the study of a defect (r²SCAN, against HSE06's band edges) predicts that a Mn interstitial (Mnᵢ) in ZnBeSi₂P₄ (I4̄) has a defect's formation energy in mid-gap, under the growth that favours it of 2.27 eV and an interstitial's formation energy in mid-gap, from its element of 1.79 eV.
the study of a defect (r²SCAN+rVV10, against HSE06's band edges) gives a Li interstitial (Liᵢ) in Cd₈Te₇Se (F4̄3m) a defect's formation energy in mid-gap, under the growth that favours it of 0.13 eV and an interstitial's formation energy in mid-gap, from its element of -1.27 eV.
the study of a defect (r²SCAN+rVV10, against HSE06's band edges) predicts that a Pd interstitial (Pdᵢ) in CdAg₂SiTeSe₃ (Cm) has a defect's formation energy in mid-gap, under the growth that favours it of 1.09 eV and an interstitial's formation energy in mid-gap, from its element of 0.39 eV.
the study of a defect (r²SCAN+rVV10, against HSE06's band edges) predicts that a H interstitial (Hᵢ) in monoclinic GeP (C2/m) has a defect's formation energy in mid-gap, under the growth that favours it of 1.55 eV.
the study of a defect (r²SCAN+rVV10, against HSE06's band edges) predicts that interstitial Li in PbSnTe2 (P4/mmm) has a defect's formation energy in mid-gap, under the growth that favours it of 0.86 eV and an interstitial's formation energy in mid-gap, from its element of -0.63 eV.
the study of a defect (r²SCAN+rVV10, against HSE06's band edges) predicts that interstitial N in In4Te3 (Pnnm) has a defect's formation energy in mid-gap, under the growth that favours it of 3.02 eV and an interstitial's formation energy in mid-gap, from its element of 1.99 eV.
the study of a defect (r²SCAN, against HSE06's band edges) gives interstitial P in Cd2GeSiP4 (I-4) a defect's formation energy in mid-gap, under the growth that favours it of 2.84 eV and an interstitial's formation energy in mid-gap, from its element of 2.82 eV.
the study of a defect (r²SCAN, against HSE06's band edges, with one trapped carrier's self-interaction removed) predicts that a F interstitial (Fᵢ) in moganite (SiO₂) (C2/c) has a defect's formation energy in mid-gap, under the growth that favours it of 1.43 eV and a mid-gap cost of interstitial F from its element of -1.12 eV.
the study of a defect (r²SCAN+rVV10, against HSE06's band edges) gives P replacing Te (P_Te) in Zn₅Te₄Se (P3m1) a defect's formation energy in mid-gap, under the growth that favours it of 0.22 eV.
the study of a defect (r²SCAN, against HSE06's band edges) predicts that a Zn interstitial (Znᵢ) in Ga₆La₄O₁₅ (Ima2) has a defect's formation energy in mid-gap, under the growth that favours it of 0.31 eV and an interstitial's formation energy in mid-gap, from its element of 0.06 eV.
the study of a defect (r²SCAN+rVV10, against HSE06's band edges) predicts that a Sb-on-Sc antisite defect (Sb_Sc) in ScSbS₃ (Pnma) has a defect's formation energy in mid-gap, under the growth that favours it of 0.24 eV.
the study of a defect (r²SCAN, against HSE06's band edges) gives a Cd interstitial (Cdᵢ) in Ba₆Ge₂O (P2₁/c) a defect's formation energy in mid-gap, under the growth that favours it of 1.26 eV and an interstitial's formation energy in mid-gap, from its element of 0.48 eV.
the study of a defect (r²SCAN, against HSE06's band edges, with one trapped carrier's self-interaction removed) gives a Li interstitial (Liᵢ) in clinoenstatite (MgSiO₃) a defect's formation energy in mid-gap, under the growth that favours it of 0.25 eV and an interstitial's formation energy in mid-gap, from its element of -1.11 eV.
the study of a defect (r²SCAN, against HSE06's band edges) predicts that interstitial Al in inverse spinel Zn2SnO4 (Imma) has a defect's formation energy in mid-gap, under the growth that favours it of -0.34 eV and an interstitial's formation energy in mid-gap, from its element of -4.64 eV.
the study of a defect (r²SCAN, against HSE06's band edges) predicts that Co replacing Ga (Co_Ga) in CuAu-ordered GaInP₂ (P4̄m2) has a defect's formation energy in mid-gap, under the growth that favours it of 1.19 eV.
the study of a defect (r²SCAN+rVV10, against HSE06's band edges) predicts that a K interstitial (Kᵢ) in SiSeS (P2₁/c) has a defect's formation energy in mid-gap, under the growth that favours it of 1.39 eV and an interstitial's formation energy in mid-gap, from its element of -1.04 eV.
the study of a defect (r²SCAN, against HSE06's band edges) predicts that Na replacing Sr (Na_Sr) in n = 2 Ruddlesden–Popper Ti₂Sr₃O₇ has a defect's formation energy in mid-gap, under the growth that favours it of 0.35 eV.
the study of a defect (r²SCAN+rVV10, against HSE06's band edges) gives interstitial H in PbS (Cmcm) a defect's formation energy in mid-gap, under the growth that favours it of 1.19 eV.
the study of a defect (r²SCAN, against HSE06's band edges) gives vanadium replacing Ta in Ta₄CaO₁₁ (P6₃22) a defect's formation energy in mid-gap, under the growth that favours it of 0.96 eV.
the study of a defect (r²SCAN+rVV10, against HSE06's band edges) gives a H interstitial (Hᵢ) in GaInAg₂Te₂Se₂ (C2) a defect's formation energy in mid-gap, under the growth that favours it of 1.40 eV.
the study of a defect (r²SCAN+rVV10, against HSE06's band edges) gives interstitial H in In4As3P (Pmm2) a defect's formation energy in mid-gap, under the growth that favours it of 1.38 eV.
the study of a defect (r²SCAN, against HSE06's band edges) predicts that Ni replacing Si (Ni_Si) in Zn₂SiO₄-IV has a defect's formation energy in mid-gap, under the growth that favours it of 2.55 eV.
the study of a defect (r²SCAN, against HSE06's band edges) gives a Cu interstitial (Cuᵢ) in sillenite Bi₁₂GeO₂₀ a defect's formation energy in mid-gap, under the growth that favours it of 1.49 eV and an interstitial's formation energy in mid-gap, from its element of 1.49 eV.
the study of a defect (r²SCAN+rVV10, against HSE06's band edges) gives a Br interstitial (Brᵢ) in In₃Hg₂Ag₃Te₈ (P4̄) a defect's formation energy in mid-gap, under the growth that favours it of 1.61 eV and an interstitial's formation energy in mid-gap, from its element of 0.53 eV.
the study of a defect (r²SCAN+rVV10, against HSE06's band edges) predicts that Ca replacing In (Ca_In) in Ga₇InSb₈ (F4̄3m) has a defect's formation energy in mid-gap, under the growth that favours it of 2.15 eV and a defect's formation energy in mid-gap on its cheapest site, under the growth that favours it of 2.15 eV.
the study of a defect (r²SCAN, against HSE06's band edges) gives Rh on Ga's site in beta-Ga2O3 (C2/m) a defect's formation energy in mid-gap, under the growth that favours it of 0.16 eV.
the study of a defect (r²SCAN, against HSE06's band edges) predicts that Al on Sn's site in La3SnO6 (R-3) has a defect's formation energy in mid-gap, under the growth that favours it of 0.42 eV.
the study of a defect (r²SCAN, against HSE06's band edges) gives a F interstitial (Fᵢ) in CdCu₂GeTe₂S₂ (C2) a defect's formation energy in mid-gap, under the growth that favours it of 1.07 eV and an interstitial's formation energy in mid-gap, from its element of -2.22 eV.
the study of a defect (r²SCAN, against HSE06's band edges) gives Cu replacing Hg (Cu_Hg) in Ga₄HgP₄Se (R3m) a defect's formation energy in mid-gap, under the growth that favours it of 0.43 eV.
the study of a defect (r²SCAN, against HSE06's band edges) predicts that Pd on Al's site in InAl3N4 (Cm) has a defect's formation energy in mid-gap, under the growth that favours it of 5.25 eV.
the study of a defect (r²SCAN+rVV10, against HSE06's band edges) predicts that As replacing Te (As_Te) in zincblende MgTe has a defect's formation energy in mid-gap, under the growth that favours it of 0.62 eV.
the study of a defect (r²SCAN, against HSE06's band edges, with one trapped carrier's self-interaction removed) predicts that K replacing Ca (K_Ca) in Ti₂CaO₅ (Pmmn) has a defect's formation energy in mid-gap, under the growth that favours it of 1.29 eV and a defect's formation energy in mid-gap on its cheapest site, under the growth that favours it of 1.29 eV.